Simulation summary

| crystal | space group | case | theory | remark | result |
|---|---|---|---|---|---|
| amorphous In-Ga-Zn-O (In:Ga:Zn = 5:1:6) | - | Zn atom (with a share of the trapped electrons; neighbours O at 1.91, 2.00 and 2.04 Å; nearest metal In at 2.65 Å; 2.9 Å from the defect) at interstitial H (charge -1; as a hydroxyl; nearest metals Zn at 2.5 Å, In at 2.6 Å, In at 2.6 Å, Ga at 2.7 Å and Zn at 2.9 Å) | HSE06 on r2SCAN geometries | such values missed their lab check; a learned potential made the glass; it may ionize in a larger cell; metals trap two of the electrons, and in HSE06 such forms are almost never as stable as charge +1 | zinc-67 quadrupolar coupling C_Q -17.4 MHz; asymmetry parameter of the nuclear quadrupole interaction 0.34 |
| LuOsB2 | Pnma | r2SCAN structure, axes b < a < c | r2SCAN + SOC | - | ballistic conductance per unit area across the (111) plane 0.171 ×10¹⁵ S/m² |
| bare W(110) | - | Cl atom (bonded to 3 W of the surface; one of 2 alike) of reacted WCl5 (split into Cl3W (on W) and 2 × Cl (on W)), coverage 0.88 per nm² | RPBE ΔSCF on r2SCAN+rVV10 geometries | its lab check passed, but had no case like this; other products may be lower | Cl 2p3/2 XPS peak position on a Fermi-referenced binding-energy scale calibrated with one measured line 199.54 eV |
| β-Si3N4 (0001) facet functionalized with NH2 at 6.0/nm² and NH at 6.0/nm² | - | C atom (in a molecule with no bond to the surface; bonded to 2 O and C) of intact adsorbed acetic acid, coverage 0.67 per nm² | HSE06 ΔSCF on r2SCAN+rVV10 geometries | not checked against measurements; less sure, as electrons probably drifted into a level that the hole pulls down | C 1s core-level shift with respect to C bound to 2 O and another C in gaseous AcOH -2.35 eV |